gaseous IrMe, name: methyliridium; ωB97M-V//ωB97X-D3(BJ); Ir 6s character of the vertically ionized orbital: 58 %; Ir 5d character of the vertically ionized orbital: 34 %; C 2p character of the vertically ionized orbital: 8 %; rms radius of the orbital vacated by ionization without geometry relaxation: 1.6 angstrom
gaseous IrOF, name: fluorooxoiridium; ωB97M-V//ωB97X-D3(BJ); Ir 6s character of the vertically ionized orbital: 53 %; Ir 5d character of the vertically ionized orbital: 35 %; O 2p character of the vertically ionized orbital: 10 %; rms radius of the orbital vacated by ionization without geometry relaxation: 1.4 angstrom